Computed values

compound; system; method; remark; QCC C_Q for In-115 [MHz]; electric field gradient asymmetry parameter
amorphous InGaO_x (In/Ga = 1/1); "In atom (bonded to 5 O; 3.56 Å from the defect) at interstitial H (charge +1; as a hydroxyl; nearest metals In at 2.6 Å, In at 2.6 Å, In at 3.0 Å, In at 3.4 Å and In at 3.4 Å)"; r2SCAN meta-GGA; "such values missed their lab check, which had only other elements; a learned potential made the glass"; 190; 0.80
amorphous In-Ga-Zn oxide (In:Ga:Zn = 5:1:6); "In atom (bonded to 6 O; to 7 O without the defect; 3.96 Å from the defect) at an O vacancy with one H 2.7 Å away (charge -1; as H on metal; the missing O was bonded to 1 In and 3 Zn; the metals nearest to the vacant site are Zn at 1.6 Å, Zn at 1.8 Å, In at 2.0 Å, Zn at 2.2 Å and Zn at 3.1 Å)"; r2SCAN meta-GGA; "such values missed their lab check, which had only other elements; a learned potential made the glass; it may ionize in a larger cell; metals trap two of the electrons, and in HSE06 such forms are almost never as stable as charge +1"; 211; 0.15
In-Ga-Zn oxide (amorphous, 2:1:2 metal atomic ratio); "In atom (bonded to 5 O; 3.96 Å from the defect) at an O vacancy (charge 0; the missing O was bonded to 1 Ga and 3 Zn; nearest metals Zn at 1.2 Å, Ga at 1.9 Å, Zn at 2.3 Å, Zn at 2.6 Å and Zn at 3.6 Å)"; r2SCAN meta-GGA; "such values missed their lab check, which had only other elements; a learned potential made the glass"; -293; 0.42
amorphous InZnO_x (In/Zn = 1/2); "In atom (with a share of the trapped electrons; neighbours O at 2.05, 2.13 and 2.23 Å; nearest metal Zn at 2.63 Å; 3.57 Å from the defect) at interstitial H (charge -1; as a hydroxyl; nearest metals Zn at 2.5 Å, In at 2.8 Å, Zn at 2.9 Å, Zn at 3.1 Å and In at 3.1 Å)"; r2SCAN meta-GGA; "such values missed their lab check, which had only other elements; a learned potential made the glass; it may ionize in a larger cell; metals trap two of the electrons, and in HSE06 such forms are almost never as stable as charge +1"; 342; 0.46